r²SCAN gives the Ir-Pt-Al compound IrPt<sub>4</sub>Al<sub>5</sub> (P4/mmm) a bulk modulus B of 212 GPa.
MACE-MPA-0 (machine-learned potential) predicts that NaPbCoH6 (F-43m) has a bulk modulus B of 41 GPa.
PET-OMat-S (machine-learned potential) gives the Ba-Sr-Mg-Au compound BaSrMg<sub>5</sub>Au<sub>5</sub> (Pmmm) a bulk modulus B of 54 GPa.
MACE-MPA-0 (machine-learned potential) gives BaSrGa4O8 (P1) a bulk modulus B of 59 GPa.
r²SCAN gives the Lu-Ga-Al compound LuGa<sub>2</sub>Al<sub>2</sub> (I4/mmm) a bulk modulus B of 86 GPa.
PET-OMat-S (machine-learned potential) predicts that Ru2NiSn3 (Cmmm) has a bulk modulus B of 136 GPa.
PBEsol gives Cd3ZnS2Te2 (R3m) a bulk modulus B of 52 GPa.
MACE-MPA-0 (machine-learned potential) gives BaCuO<sub>6</sub>S (P312) a bulk modulus B of 86 GPa.
HSE06 gives the Pd-In-Bi compound Pd<sub>2</sub>In<sub>3</sub>Bi (Fmm2) a bulk modulus B of 84 GPa.
PBEsol gives the Nb-Cu compound NbCu<sub>2</sub> (I4/mmm) a bulk modulus B of 175 GPa.
PET-OMat-S (machine-learned potential) gives Ca2Pd3As (R-3m) a bulk modulus B of 82 GPa.
MACE-MPA-0 (machine-learned potential) predicts that the Hf-Pt-Ni compound Hf<sub>2</sub>Pt<sub>3</sub>Ni<sub>3</sub> (Pmmm) has a bulk modulus B of 219 GPa.
PBEsol gives the Zr-Sc-Ag compound ZrScAg<sub>8</sub> (C2/m) a bulk modulus B of 111 GPa.
HSE06 gives Al<sub>3</sub>CuP<sub>2</sub>S<sub>2</sub> (P-4m2) (constrained to the CuAl<sub>3</sub>P<sub>2</sub>Se<sub>2</sub> lattice) a bulk modulus B of 58 GPa.
MACE-MPA-0 (machine-learned potential) predicts that Ir4HgIn3 (P4/mmm) (remark: doubtful: it relaxed to a cell whose proportions differ from the given one's by over 8%) has a bulk modulus B of 183 GPa.
r²SCAN predicts that MgSn4Se5 (I4/m) has a bulk modulus B of 44 GPa.
r²SCAN predicts that the Cd-Cu compound Cd<sub>7</sub>Cu (Fmmm) (constrained to the Ag<sub>7</sub>Cu lattice) has a bulk modulus B of 158 GPa.
r²SCAN gives Ge<sub>2</sub>O<sub>6</sub>Ti (P-31m) (constrained to the ZrGe<sub>2</sub>O<sub>6</sub> lattice) a bulk modulus B of 165 GPa.
r²SCAN gives Li2HgGeS2Se2 (#42) (using the Li2HgSiS2Se2 cell parameters) a bulk modulus B of 45 GPa.
PET-OMAD-S (machine-learned potential) gives Li3Y3Pd2PtSi3 (Imm2) a bulk modulus B of 101 GPa.
HSE06 predicts that MoMnGaC (P-3m1) (remark: doubtful) has a bulk modulus B of 136 GPa.
PBEsol predicts that ordered TiAuAl<sub>0.5</sub>In<sub>0.5</sub> (P-4m2) has a bulk modulus B of 125 GPa.
PBEsol predicts that MgCdHgSe<sub>3</sub> (magnesium cadmium mercury selenide) (C222<sub>1</sub>) (constrained to the MgCdHgS<sub>3</sub> lattice) has a bulk modulus B of 49 GPa.
PET-OMat-S (machine-learned potential) predicts that the Mn-Fe-Ni compound MnFe<sub>4</sub>Ni<sub>3</sub> (C2) has a bulk modulus B of 58 GPa.